Simulation summary

Q: What does DFT-r2SCAN give for Ba2Ga3Si3In2 in C2?
A: The density of states N(E) averaged over approximately EF ± 0.4 eV is 0.310 states/eV per atom.

Task: estimate the DFT-r2SCAN result for CdSbP in C2 (remark: without LO-TO splitting).
Answer: top zone-centre optical mode 419 cm-1

Task: estimate the DFT-PBEsol result for V2Ir3 in I4/mmm (remark: doubtful: the cell is unstable against strain in DFT).
Answer: c11 106.0 GPa, c12 514.6 GPa, c13 227.2 GPa, c33 402.5 GPa and c44 105.0 GPa

Task: estimate the GFN1-xTB (tight binding) result for VTiCN in R3m (at 5 GPa).
Answer: V/N 8.6 Å³/atom

Task: estimate the r2SCANh result for Al2BAs3 in I-4m2 (at 4 GPa).
Answer: calculated bandgap 1.57 eV

Task: estimate the DFT-HSE06 result for Ag5Au in Pmmm.
Answer: V/N 17.6 Å³/atom

Task: estimate the DFT-PBEsol result for La2NbAsO8 in I-4m2 ((100) plane strained biaxially by -1%).
Answer: wavenumber of the lowest-lying optical phonon at the Brillouin zone centre (negative if imaginary) 65.11 cm-1, direction-averaged optical dielectric constant 3.874 and static refractive index n(0) averaged over directions 1.968

Q: What does DFT-PBEsol give for SrLaNO in R3m (remark: without LO-TO splitting)?
A: The top zone-centre optical mode is 461 cm-1.

Task: estimate the HISS result for ZrSn2S2Se4 in C2/m (at 1 gigapascals).
Answer: calculated bandgap 1.14 eV

Q: What does HSE12s give for AgZnAlSe3 in P1?
A: The V/N is 24.2 Å³/atom.

Task: estimate the DFT-PBEsol result for AgScS2 in P3m1.
Answer: εs 18.4

Q: What does SevenNet-0 (machine-learned potential) give for Mg3HgO4 in P-43m?
A: The polycrystalline longitudinal sound velocity is 5.477 km/s, the polycrystalline shear wave velocity is 2.603 km/s and the Debye temperature ΘD from the average sound velocity is 363.5 K.